Computed values

r2SCAN meta-GGA run on V_O carrying 2 extra H atoms near the amorphous Al2O3/orthorhombic Hf0.5Zr0.5O2(100) interface, d_int = 0.7 Å (in a-Al2O3, from interface #1) (remark: one site in one model; a metastable level in HSE06; the same calculation in HSE06 missed its lab check) finished: CTL (+2/+1) relative to the o-Hf0.5Zr0.5O2 VBM = 4.17 eV, CTL (+1/0) relative to the o-Hf0.5Zr0.5O2 VBM = 1.88 eV